| formula | system | theory | remark | reaction threshold energy from thermochemistry at 0 K [eV] |
|---|---|---|---|---|
| reaction LaCl3(g) + e⁻ → LaCl2⁺(g) + Cl⁻(g) + e⁻ | - | PBE0-D3(BJ)//ωB97X-D3(BJ) | not checked against measurements | 7.65 |
| the gas-phase dissociative ionization e⁻ + GaMe(vinyl) → GaMe + C2H3⁺ + 2 e⁻ | - | B2GP-PLYP-D3(BJ)//ωB97X-D3(BJ) | not checked against measurements | 10.37 |
| the gas-phase dissociative ionization e⁻ + WMe → W + CH3⁺ + 2 e⁻ | - | r2SCAN-D4//ωB97X-D3(BJ) | not checked against measurements; a ground state's spin is unsure | 12.70 |
| SiCl2(OSiH3)⁺ + Cl + 2e⁻ channel in electron ionization of gaseous SiCl3(OSiH3) | - | CCSD(T)//ωB97X-D3(BJ) | not checked against measurements | 12.08 |
| the gas-phase ion-pair formation e⁻ + Nb(NtBu)(OH) → Nb(OH)⁻ + NtBu⁺ (rearranged) + e⁻ | - | B2GP-PLYP-D3(BJ)//ωB97X-D3(BJ) | not checked against measurements; a ground state's spin is unsure | 11.04 |
| the gas-phase dissociative electron attachment e⁻ + GeMeI → GeI⁻ + CH3 | - | r2SCAN-D4//ωB97X-D3(BJ) | not checked against measurements | 0.83 |
| electron ionization of gaseous Ni(CO)2(PF3) with neutral loss of Ni(CO)2 to leave PF3⁺ and 2 free electrons | - | ωB97M-V//ωB97X-D3(BJ) | not checked against measurements | 12.64 |
| S-loss channel forming MoF4⁻ in DEA to gaseous MoSF4 | - | B2GP-PLYP-D3(BJ)//ωB97X-D3(BJ) | not checked against measurements | 1.71 |
| gas-phase ion-pair formation e⁻ + NHEt → MeCH=NH⁺ + H⁻ + e⁻ | parent molecule: ethylaminyl radical | CCSD(T)//ωB97X-D3(BJ) | not checked against measurements | 9.87 |
| dissociative electron attachment to gas-phase PdBr2 yielding Br⁻ and PdBr | - | ωB97M-V//ωB97X-D3(BJ) | not checked against measurements | -1.66 |
| the gas-phase dissociative ionization e⁻ + AlMeCl2 → AlMeCl + Cl⁺ + 2 e⁻ | - | B2GP-PLYP-D3(BJ)//ωB97X-D3(BJ) | not checked against measurements | 17.94 |
| gas-phase DI process e⁻ + GaH2(OH2) → 2e⁻ + GaH2⁺ + H2O | - | ωB97M-V//ωB97X-D3(BJ) | not checked against measurements | 7.33 |
| the gas-phase dissociative ionization e⁻ + InMe(NiPr2) → InMe + NiPr2⁺ (rearranged) + 2 e⁻ | - | B2GP-PLYP-D3(BJ)//ωB97X-D3(BJ) | not checked against measurements | 6.13 |
| gas-phase dissociative electron attachment e⁻ + TiCl(NMe2) → Ti(NMe2)⁻ + Cl | - | PBE0-D3(BJ)//ωB97X-D3(BJ) | not checked against measurements | 4.51 |
| the gas-phase ion-pair formation e⁻ + Cu(OH)(dmap) → Cu(OH)⁻ + dmap⁺ (rearranged) + e⁻ | dmap: 1-dimethylamino-2-propoxo | r2SCAN-D4//ωB97X-D3(BJ) | not checked against measurements | 7.37 |
| gas-phase ion-pair process e⁻ + CoO(OH)2 → CoO(OH)⁺ + OH⁻ + e⁻ | - | B2GP-PLYP-D3(BJ)//ωB97X-D3(BJ) | not checked against measurements; a ground state's spin is unsure | 10.55 |
| gas-phase dissociative electron attachment e⁻ + TiMe3 → TiMe2 + CH3⁻ | - | r2SCAN-D4//ωB97X-D3(BJ) | not checked against measurements | 2.77 |
| gas-phase reaction e + TaCl2Br2 → TaClBr2 + Cl⁺ + 2e | - | B2GP-PLYP-D3(BJ)//ωB97X-D3(BJ) | not checked against measurements; a ground state's spin is unsure | 17.43 |
| dissociative electron attachment to gas-phase RuOF3 yielding O⁻ and RuF3 | - | r2SCAN-D4//ωB97X-D3(BJ) | not checked against measurements | 2.97 |
| gas-phase dissociative electron attachment e⁻ + Ti(SiH3)(OMe)3 → Ti(SiH3)(OMe)2 + OCH3⁻ | - | B2GP-PLYP-D3(BJ)//ωB97X-D3(BJ) | not checked against measurements | 3.05 |
| the gas-phase dissociative electron attachment e⁻ + TeBr4 → TeBr3⁻ + Br | - | PBE0-D3(BJ)//ωB97X-D3(BJ) | not checked against measurements | -1.82 |
| the gas-phase dissociative ionization e⁻ + Sc(NCO)3 → Sc(NCO)2 + NCO⁺ + 2 e⁻ | - | PBE0-D3(BJ)//ωB97X-D3(BJ) | not checked against measurements | 16.93 |
| gas-phase dissociative electron attachment e⁻ + MeOCH2CH2OMe → CH3OCH2CH2 + OCH3⁻ | parent molecule: 1,2-dimethoxyethane | CCSD(T)//ωB97X-D3(BJ) | not checked against measurements | 2.07 |
| dissociative electron ionization of gaseous (GaI3)2 to GaI3⁺, neutral GaI3 and 2 electrons | - | PBE0-D3(BJ)//ωB97X-D3(BJ) | not checked against measurements | 10.08 |
| the gas-phase dissociative ionization e⁻ + Ru(cod) → Ru⁺ + cod + 2 e⁻ | cod: 1,5-cyclooctadiene | ωB97M-V//ωB97X-D3(BJ) | not checked against measurements; far from the other functionals; an atom's spin-orbit lowering may be too small | 9.77 |
| gas-phase DEA pathway from IrF(NH2) to the fragment anion NH2⁻ and its neutral counterpart IrF | - | PBE0-D3(BJ)//ωB97X-D3(BJ) | not checked against measurements; includes a large, rough spin-orbit shift; a ground state's spin is unsure | 3.19 |
| the gas-phase dissociative electron attachment e⁻ + Cu(NHMe) → Cu + NHMe⁻ | - | PBE0-D3(BJ)//ωB97X-D3(BJ) | not checked against measurements | 1.71 |
| dissociative electron attachment to gas-phase AlH2F yielding H⁻ and AlHF | - | PBE0-D3(BJ)//ωB97X-D3(BJ) | not checked against measurements | 2.79 |
| BCl2⁺ + Cl + 2e⁻ channel in electron ionization of gaseous BCl3 | - | r2SCAN-D4//ωB97X-D3(BJ) | not checked against measurements | 12.42 |
| reaction AlF3(g) + e⁻ → AlF2⁺(g) + F⁻(g) + e⁻ | - | ωB97M-V//ωB97X-D3(BJ) | not checked against measurements | 11.88 |
| gas-phase dissociative ionization e⁻ + InMe2(CH2Ph) → InMe2 + CH2Ph⁺ + 2 e⁻ | - | ωB97M-V//ωB97X-D3(BJ) | not checked against measurements | 9.44 |
| SCl⁺ + O + 2e⁻ channel in electron ionization of gaseous SOCl | - | PBE0-D3(BJ)//ωB97X-D3(BJ) | not checked against measurements | 14.33 |